First-principles data

formula  case  method  remark  Ge 3d5/2 core-electron binding energy (CEBE) from the adsorbate-free substrate's vacuum level on a scale anchored to one measured line [eV]  ΔE_B(Ge 3d5/2) relative to the substrate line [eV]
bare Ge(100), with buckled dimers (p(2×2))  surface Ge atom (bonded to 2 Ge, and to 2 O of the adsorbate; 0.6 Å below the adsorbate-free surface's top heavy atom; one of 2 alike) beside reacted O3 (split into O (on Ge) and O2 (on Ge)), coverage 0.78 per nm²  PBEsol ΔSCF on r2SCAN+rVV10 geometries  a 3p hole stands in for the 3d one; other products may be lower  34.55  0.72